With r2SCAN+rVV10, we obtain for the reaction As-As + H2 → As-H + H-As of one molecule with one As-As bond in amorphous As2Se3 (at one 2.54 Å bond picked for a low transition state, with the attacked As bonded to 2 Se and 1 As, and the leaving As to 2 Se and 1 As at angles of 84° and 99° to the bond, with the molecule beside it, before it reacts) (remark: a learned potential made the glass) a distance between the attacked and leaving As atoms of 2.53 Å, a distance between the attacked As and the attacking H of the molecule of 6.16 Å, a distance between the attacking H of the molecule and the transferred H of 0.75 Å and a r(leaving As···transferred H) of 4.67 Å.